Calculations on Mn diffusion via vacancies in OsAl (space group Pm3̄m, no. 221) (on the Al sublattice, in a pair with one Al vacancy) with DFT (r2SCAN) (remark: not checked against measurements; activation energies built on it missed their lab check) yield a migration energy for three-dimensional diffusion of 5.03 eV and a highest saddle-point energy for solute jumps, relative to the most stable solute–vacancy pair of 5.03 eV. Calculations on the removal of one surface atom as IrI4(g) on initially bare Ir(100), after adsorbing 13.6 I per nm² (1.18 nm² cell) with RPBE//r²SCAN+rVV10 (remark: not checked against measurements; a rebuilt layer, which a real surface needn't reach; an upper bound) yield an energy of removal at the most favourable site found, using surface ligands where any are needed of -0.72 eV. With RPBE on rescaled PBEsol geometries, we obtain for the solute element Co at the (100)-oriented free surface of Cu (copper) (space group Fm3̄m, no. 225) ((9 1̄ 1) vicinal slab, no reconstruction, steps ∥ [011], terraces 11.4 Å across, 1 Co/7.6 Å of step, Co-for-Cu substitution at the step edge) a μ(Co) of 1.8 Bohr magnetons. Calculations on a Cl atom (bonded to Mo, and to Zr of the surface; Cl-Mo 2.70 Å, Cl-surface Zr 2.56 Å) of intact adsorbed MoOCl4 on bare (1̄11) surface of monoclinic ZrO₂ (adsorbate coverage of 0.75 per nm²) with r²SCAN on r²SCAN+rVV10 geometries (remark: partly dissociated, with a bond stretched by over 18%) yield a ground-state QTAIM charge of Cl of -0.66 e, a q_Bader(Cl) with the core hole (hole charge included) of 0.03 e and a ΔN_Bader of the adsorbate (core-hole state minus ground state, overestimates charge transfer) of 0.20. Calculations on the •Ge≡Ge3 defect near the GeO₂/Ge(001) interface (1.5 Å into the Ge from interface 2, total charge 0, reaction: Ge-H + HF → Ge-F + H2) with r²SCAN + transition-state theory with a kT/h prefactor (remark: one path at one site in one model; the reactants have a lower arrangement; not checked against measurements) yield a log10 of the forward rate constant (s⁻¹) from the ZPE-corrected barrier at 125 °C of -7.1 and a log10 of the forward rate constant (s⁻¹) from the ZPE-corrected barrier at 400 °C of 1.3. With binary-encounter-Bethe (BEB) theory on G0W0 levels//ωB97X-D3(BJ), we obtain for gaseous Bi(OH)2 (name: dihydroxobismuth) (remark: not checked against measurements) an electron energy E_max at peak ionization cross section of 74 eV. With ωB97M-V//r²SCAN+rVV10, we obtain for SiF₄ on an isolated monolayer of WS₂ (adsorbed without dissociation, 0.72/nm²) (remark: not checked against measurements) an adsorption energy (negative if bound) of -0.27 eV. Calculations on an O atom (neighbours In at 1.99 Å (which has 5 O), In at 2.07 Å (5 O), In at 2.11 Å (5 O)) in a-In-Zn-O (cation ratio In:Zn = 5:1) (quenched sample no. 2, free of defects, convolved with a 1 eV broadening function, energies calibrated on the observed peak of ZnO) with LAK with a full core hole on r²SCAN geometries (remark: such values missed their lab check; a learned potential made the glass) yield a rising-edge energy at 0.25 Mb in the O K-edge absorption spectrum of 531.26 eV, a center of gravity of the O K-edge absorption from 528 to 548 eV of 538.41 eV, an energy position of peak 1 of 4 in the O K-edge X-ray absorption near-edge structure of 533.2 eV, a photon energy of O K-edge absorption peak 2 of 4 of 537.9 eV, a position of the 3rd of 4 oxygen K-edge X-ray absorption peaks of 540.2 eV and an E_peak (O K-edge XAS, peak 4 of 4) of 544.8 eV.